Sn_2 cluster on monolayer WSe2, lowest-energy isomer identified, without surface reaction; HSE06+D3(BJ)//r2SCAN+rVV10 (remark: the same calculation in r2SCAN+rVV10 missed its lab check); binding energy per atom against isolated adatoms (positive if bound): 0.85 eV; energy to detach one atom as an isolated adatom: 1.71 eV; binding energy per atom against free atoms (positive if bound): 2.06 eV
a 3-atom Rh cluster on bare AlN(10-10), lowest form found, unreacted with the surface; PBEsol (remark: the same calculation in r2SCAN+rVV10 missed its lab check); binding energy per atom against isolated adatoms (positive if bound): 0.74 eV; energy to detach one atom as an isolated adatom: 1.12 eV; energy per atom relative to the bulk metal: 1.85 eV; binding energy per atom against free atoms (positive if bound): 4.82 eV
a 4-atom Ti cluster on Cu(111), lowest form found, unreacted with the surface; RPBE (remark: the same calculation in r2SCAN+rVV10 missed its lab check); binding energy per atom against isolated adatoms (positive if bound): 0.75 eV; energy to detach one atom as an isolated adatom: 0.91 eV; energy per atom relative to the bulk metal: 1.11 eV; binding energy per atom against free atoms (positive if bound): 3.70 eV; energy to split into adsorbed clusters of 2 and 2 atoms: 1.53 eV
supported Al_2 cluster on 1L PtSe2 (1T polytype), lowest-energy isomer identified, without surface reaction; r2SCAN+rVV10 (remark: this method missed its lab check; rests on an intact structure that is metastable against reacting with the surface); binding energy per atom against isolated adatoms (positive if bound): 0.09 eV; energy to detach one atom as an isolated adatom: 0.18 eV; energy per atom relative to the bulk metal: 1.63 eV; binding energy per atom against free atoms (positive if bound): 2.11 eV
Sn_4 on α-cristobalite SiO2(101) with 4.9 F/nm², lowest-energy isomer identified, without surface reaction; PBEsol (remark: the same calculation in r2SCAN+rVV10 missed its lab check); binding energy per atom against isolated adatoms (positive if bound): 2.36 eV; energy to detach one atom as an isolated adatom: 3.71 eV; energy to split into adsorbed clusters of 2 and 2 atoms: 4.24 eV
Rh_6/β-Si3N4(0001) (bare surface), lowest-energy isomer identified, without surface reaction; PBEsol (remark: the same calculation in r2SCAN+rVV10 missed its lab check; a larger cell may hold a lower, longer shape; rests on an intact structure that is metastable against reacting with the surface; the surface is metastable, as it has a lower form); binding energy per atom against isolated adatoms (positive if bound): 0.04 eV; energy to detach one atom as an isolated adatom: -0.12 eV; energy per atom relative to the bulk metal: 0.76 eV; binding energy per atom against free atoms (positive if bound): 5.92 eV; energy to split into adsorbed clusters of 4 and 2 atoms: -0.14 eV; energy to split into adsorbed clusters of 3 and 3 atoms: -0.61 eV
a 6-atom In cluster on bare α-Al2O3(0001), lowest form found, unreacted with the surface; r2SCAN+rVV10 (remark: this method missed its lab check); binding energy per atom against isolated adatoms (positive if bound): 0.50 eV; energy to detach one atom as an isolated adatom: 0.60 eV; binding energy per atom against free atoms (positive if bound): 2.28 eV; energy to split into adsorbed clusters of 4 and 2 atoms: 0.68 eV; energy to split into adsorbed clusters of 3 and 3 atoms: 1.34 eV
a 3-atom Al cluster on bare β-Mo2N(001), lowest form found, unreacted with the surface; RPBE (remark: the same calculation in r2SCAN+rVV10 missed its lab check); binding energy per atom against isolated adatoms (positive if bound): 0.18 eV; energy to detach one atom as an isolated adatom: 0.45 eV; energy per atom relative to the bulk metal: -0.25 eV; binding energy per atom against free atoms (positive if bound): 3.41 eV